crystal	case	method	remark	vibrational frequency in the harmonic approximation [cm⁻¹]
low-cristobalite SiO₂(101) (single-silanol coverage: 4.9 nm⁻²)	band of the antisymmetric Hf-Cl stretch of Cl bonded to Hf (one mode per cell) at the reacting site before the step O-HfCl3* + H2Se → O-HfCl2(SeH)* + HCl (earlier: HfCl4 binds at O-H and loses Cl as HCl), 1.6 nm² supercell	rev-vdW-DF2	such values missed their lab check in r2SCAN+rVV10; less sure, as it couples to atoms that were held	347